First-principles data

Calculations on the reaction CH3OH* → CH2OH* + H* on Rh(111) precovered with 1.3 hfac per nm² (1.57 nm² cell, hfac: hexafluoroacetylacetonate) with RPBE//rev-vdW-DF2 (remark: not checked against measurements) yield a reaction energy E_rxn, non-interacting separate adsorbates of 0.24 eV.

Calculations on a near-interface V_Si in the pseudomorphic Si/Si0.75Ge0.25(001) heterostructure (site with 4 bonded Si neighbours, 2.0 Å into Si from interface 1) with HSE06 (remark: one site in one model; one charge is only metastable; a nearby site is lower; a lower state of another sort isn't counted; this method missed its lab check) yield an E(+1/0) − EV, with EV of Si of 0.10 eV and a trap level depth Ec − Et for the +1/0 transition, relative to Ec of silicon of 0.88 eV.

With PBEsol ΔSCF on HSE06 geometries, we obtain for an O atom (bonded to 2 Si at 1.64 to 1.65 Å with an angle of 136°; 3.5 Å from the defect's centre; 0.2 Å into the amorphous SiO2 from the interface) at a Si dangling bond (backed by three Si, a centre of the Pb family) (charge -1; 0.8 Å into the Si from the interface) in a stack of SiO2 layer on the (001) surface of silicon (remark: atoms' shifts narrowly missed their lab check; one small model of the interface) an O 1s chemical shift relative to the same atom in the absence of the defect of -0.68 eV, an initial-state contribution to the O 1s core-level shift relative to the same atom without the defect of -0.58 eV and a final-state contribution to the O 1s core-level shift relative to the same atom without the defect of -0.10 eV.

Calculations on a B atom (bonded to 3 Cl, and to N of the surface) of intact adsorbed BCl3 on (111)-oriented TiN with one NH on every N site of the next growth layer (adsorbate coverage of 1.08 per nm²) with RPBE ΔSCF on r²SCAN+rVV10 geometries (remark: not checked against measurements; an idealized termination) yield a XPS chemical shift of B 1s vs. B bonded to 3 Cl in BCl3(g) (adsorbate-free surface work function added) of -5.01 eV.

Calculations on Hf(NMe2)4 adsorbed on 4H-SiC(000-1), with one H on each top C atom (1.02 intact molecules per nm²) with r²SCAN+rVV10 yield an adsorption-induced deformation energy of the surface of 0.01 eV, a ΔE_def of the adsorbate of 0.10 eV, an adsorbate-slab interaction energy, excluding deformation energies of -0.77 eV and a nonlocal dispersion component of E_ads of -0.66 eV.

Calculations on a Ge vacancy near the interface of HfO2/SiO2 on Si0.75Ge0.25(001) strained to Si (3.1 Å into the Si0.75Ge0.25 from interface 4, the lower (001) face of Si0.75Ge0.25 against SiO2, at a site bonded to 2 Ge + 2 Si) with HISS (remark: one site in one model; one charge is only metastable; not converged with the cell's size; the same calculation in HSE06 missed its lab check) yield a +2/+1 CTL relative to the Si0.75Ge0.25 VBM of -0.22 eV.

Calculations on the gas-phase reaction of Ru(CH2CHCHCH2)(CO)2 with CH3OH giving the oxidative-addition product RuH(CH2CHCHCH2)(CH3O)(CO)2 with transition-state theory with Eckart tunneling on PW6B95-D3(BJ)//ωB97X-D3(BJ) (remark: the same calculation in ωB97M-V missed its lab check on rates; part of the path wasn't followed, so the barrier may be higher; may be far slower at low pressure) yield a log₁₀ of the rate coefficient in cm³ molecule⁻¹ s⁻¹ at 100 °C in the high-pressure limit of -28.4, a log₁₀ of the rate coefficient in cm³ molecule⁻¹ s⁻¹ at 200 °C in the high-pressure limit of -25.6, a log₁₀ of the rate coefficient in cm³ molecule⁻¹ s⁻¹ at 300 °C in the high-pressure limit of -23.7 and a log₁₀ of the rate coefficient in cm³ molecule⁻¹ s⁻¹ at 400 °C in the high-pressure limit of -22.4.

Calculations on a recoiling O atom in InGaZnO4 (layered, Ga/Zn-ordered structure, axes b < a < c, bonded to 3 In and 1 Zn, 182-atom cell at 0 K, kicked along [-0.12 -1 0.98], 48° from pointing at a bonded neighbour, on a line that passes 0.6 Å from the Ga atom 4.5 Å ahead) with r²SCAN molecular dynamics (remark: may be off, as a trajectory didn't conserve energy well) yield a peak kinetic energy of any non-PKA atom (15.7 eV recoil) of 1.9 eV.